DFT results

BaLa4 (space group I4/mmm) by TASK -> near-Fermi-level density of states (DOS, window half-width ≈ 0.2 eV) 1.289 states/eV per atom
TiMn<sub>2</sub>Ga<sub>5</sub> (100) surface (space group I4/mmm, #139), thickness t = 3.8 Å by HISS (remark: doubtful: it includes the strain energy of another functional's geometry) -> surface energy per unit area 1.16 J/m2